Calculated properties

crystal & space group & case & method & result \\
\hline
HTi2 & C2/m & - & HSEsol & DOS near EF (about ±0.2 eV) 0.719 states/eV per atom; ⟨vF⟩ 4.820 10⁵ m/s \\
HfNb3 & Fm-3m & - & DFT (r2SCAN) & DOS near EF (about ±0.2 eV) 1.585 states/eV per atom; ⟨vF⟩ 4.636 10⁵ m/s; intraband plasma frequency ωp (isotropic average) 7.735 eV; orientation-averaged ρλ product 4.350 10⁻¹⁶ Ω m² \\
Pd7In & Fm-3m & - & DFT (LDA) & formation enthalpy -0.2 eV/atom \\
Al3As2InSb2 & R3m & +1.5% biaxial strain parallel to (0001) & hybrid DFT (HSE06) & ε⊥ (normal to the (0001) plane) -0.762 % \\
Ge3S5Se & Cm & - & HSEsol & calculated smallest direct gap 0.952 eV \\
CuZnGe & F-43m & - & r2SCAN+SOC & atomic volume 16 Å^3/atom \\
AlIn5N6 & Pmm2 & - & DFT (r2SCAN) & calculated band-gap energy 0.3 eV \\
CuGa2Hf & P4/mmm & constrained to the TaCuGa2 lattice & DFT (r2SCAN) & ab-plane electron-phonon resistivity at room temperature 12.64 μΩ-cm; phonon resistivity ρph parallel to c at room temperature 8.817 μΩ-cm; λep 0.267; average distance an electron travels between collisions at room temperature 13.71 nm \\